Compound & System & Functional & Remark & Principal ⁸⁷Sr hyperfine value (smallest in size) [MHz] & Principal ⁸⁷Sr hyperfine value (middle in size) [MHz] & Principal ⁸⁷Sr hyperfine value (largest in size) [MHz] \\
\hline
antiferrodistortive TiSrO$_{3}$ & pair made of a Na atom occupying a Sr lattice site and a Na atom occupying a Sr lattice site (Na$_{Sr}$–Na$_{Sr}$), charge -1, spin 1/2, about C1 symmetry, nucleus: Sr with 12 O at 2.59 to 2.93 Å, 2.79 Å from the atom with the most spin & DFT-HSE06 & this charge is never the stable one; some of the distortion may be the host's own; the isotropic part lacks core polarization & 2.59 & 2.93 & 3.09 \\